{"compound": "MoCp adsorbed on Si-terminated tetragonal MoSi2(112)", "method": "rev-vdW-DF2", "nearest surface Si distance from adsorbate Mo [Å]": 2.53, "shortest bond from adsorbate Mo to surface Mo [Å]": 3.27, "longest Mo-C bond length in the adsorbate [Å]": 2.33, "d(C–C) in the adsorbate [Å]": 1.43}